Computed values

We ran RPBE//r²SCAN+rVV10 on the reaction H2Se(g) → SeH* + H* (dissociative adsorption) at two bonded surface atoms (bare Si and bare Si) on otherwise hydrogen-covered silicon (110) surface (in-plane supercell area 1.25 nm²) (remark: not checked against measurements) and found that its E_ads of the unreacted molecule (negative = bound) is -0.25 eV and its E_rxn (product vs. separated reactants) is -2.15 eV.

When the etch step (*O)Si(OH)3 + H2O(g) → *OH + Si(OH)4(g) (H2O breaking the last Si-O back bond; once the site has reacted with 2 H2O) on amorphous SiO2 slab terminated with OH at an areal density of 4.1 nm⁻² (reaction site: Si, initial bonds to O: 1.61, 1.61, 1.63 and 1.65 Å, bond broken: 1.63 Å, cell area: 1.45 nm²) is calculated with r²SCAN+rVV10 (remark: not checked against measurements; one patch of a glass that a learned potential made; one site of one small amorphous model; the surface is metastable, as it has a lower form), the adsorption energy ΔE_ads of the unreacted species (more negative = more strongly bound) is -0.71 eV, the ΔE_rxn with reactants and products at infinite separation is 0.91 eV, the energy of reaction for the most favourable site examined, with reactants and products at infinite separation is 0.68 eV and the reaction energy from separated reactants to adsorbed products is -0.51 eV.